CsCmPo2 (R-3m, No. 166) was studied in r2SCAN+rVV10 shifted to the HSE06 gap, where its ordinary index no at 589 nm (E ⊥ c) equals 3.42 and its refractive index at 589 nm for light polarized along c equals 2.91. Rb3Mn2Cl7 (I4/mmm) was studied in r2SCAN+U+rVV10 shifted to the HSE06 gap, where its ordinary index no at 589 nm (E ⊥ c) equals 1.73 and its refractive index at 589 nm for light polarized along c equals 1.72.